First-principles data

Mg-Zr-Au compound MgZr₂Au (P4mm) | r2SCAN | field gradient Vzz (Mg) -0.33 ×10²¹ V/m² | field gradient's asymmetry (Mg) 0.00 | quadrupole coupling size (Mg) 1.59 MHz | highest NQR line (Mg) 0.476 MHz
ordered ScIn₀.₂Ga₀.₈ (P4/mmm) | r2SCAN | field gradient Vzz (In) -3.23 ×10²¹ V/m² | field gradient's asymmetry (In) 0.00 | quadrupole coupling size (In) 60.2 MHz | highest NQR line (In) 10.0 MHz
yttrium scandium gold oxide Y₂ScAuO (P4/mmm) | r2SCAN | field gradient Vzz (Y) 1.17 ×10²¹ V/m² | field gradient's asymmetry (Y) 0.72 | field gradient Vzz (Sc) -3.70 ×10²¹ V/m² | field gradient's asymmetry (Sc) 0.00 | quadrupole coupling size (Sc) 19.7 MHz | highest NQR line (Sc) 4.21 MHz
francium titanium telluride FrTiTe₂ (C2/c) | r²SCAN+rVV10 | field gradient Vzz (Te) 5.00 ×10²¹ V/m² | field gradient's asymmetry (Te) 0.71
Mg12In6Al (R-3) | r2SCAN | field gradient Vzz (In) 6.44 ×10²¹ V/m² | field gradient's asymmetry (In) 0.37 | quadrupole coupling size (In) 120 MHz | highest NQR line (In) 19.8 MHz | field gradient Vzz (Al) 2.67 ×10²¹ V/m² | field gradient's asymmetry (Al) 0.00
Sr-Pt-Ag compound Sr₆PtAg₂ (P2₁/c) | r2SCAN | field gradient Vzz (Ag) 3.22 ×10²¹ V/m² | field gradient's asymmetry (Ag) 0.81
rubidium copper palladium fluoride Rb₃Cu₂PdF₉ (C2) | r²SCAN+U | field gradient Vzz (Cu) -22.5 ×10²¹ V/m² | field gradient's asymmetry (Cu) 0.68 | quadrupole coupling size (Cu) 120 MHz | highest NQR line (Cu) 64.3 MHz
Ag-In-Sn compound AgIn₃Sn₂ (Cmmm) | r2SCAN | field gradient Vzz (Ag) -3.51 ×10²¹ V/m² | field gradient's asymmetry (Ag) 0.66 | field gradient Vzz (Sn) -5.43 ×10²¹ V/m² | field gradient's asymmetry (Sn) 0.08
lithium yttrium neptunium selenide Li₃YNp₂Se₆ (C2/m) | r2SCAN | field gradient Vzz (Y) 0.58 ×10²¹ V/m² | field gradient's asymmetry (Y) 0.23
Ba-Ni-Ir-Sn compound Ba₂NiIr₃Sn₄ (P-4m2) | r2SCAN | field gradient Vzz (Ba) 3.27 ×10²¹ V/m² | field gradient's asymmetry (Ba) 0.60 | quadrupole coupling size (Ba) 18.7 MHz | highest NQR line (Ba) 9.87 MHz | field gradient Vzz (Ni) 1.84 ×10²¹ V/m² | field gradient's asymmetry (Ni) 0.00
C₁₂H₁₄N₂NiO₄ (C2/c) | r²SCAN+rVV10 | field gradient Vzz (N) -6.86 ×10²¹ V/m² | field gradient's asymmetry (N) 0.39 | quadrupole coupling size (N) 3.39 MHz | highest NQR line (N) 2.88 MHz | field gradient Vzz (Ni) -1.16 ×10²¹ V/m² | field gradient's asymmetry (Ni) 0.01
LaAc3Al4O12 (R-3m) | r2SCAN | field gradient Vzz (La) -2.12 ×10²¹ V/m² | field gradient's asymmetry (La) 0.00 | quadrupole coupling size (La) 10.6 MHz | highest NQR line (La) 2.27 MHz
tantalum manganese gallium carbide TaMnGaC (P6₃mc) | r2SCAN | field gradient Vzz (C) 0.89 ×10²¹ V/m² | field gradient's asymmetry (C) 0.00
barium yttrium iron oxide BaYFe₂O₅ (P4/mmm) | r²SCAN+U | field gradient Vzz (Ba) 9.82 ×10²¹ V/m² | field gradient's asymmetry (Ba) 0.00 | quadrupole coupling size (Ba) 56.0 MHz | highest NQR line (Ba) 28.0 MHz | field gradient Vzz (Y) 0.90 ×10²¹ V/m² | field gradient's asymmetry (Y) 0.00
Lu-Pb compound Lu₅Pb₃ (P6₃/mcm) | r2SCAN | field gradient Vzz (Pb) 22.6 ×10²¹ V/m² | field gradient's asymmetry (Pb) 0.04
yttrium iron silicide Y₃Fe₇Si₂ (R-3m) | r2SCAN | field gradient Vzz (Si) -3.44 ×10²¹ V/m² | field gradient's asymmetry (Si) 0.00